Computed values

## KTl3Br4 (Pm-3m)
PBEsol results
effective mass of electrons: 0.29 m_e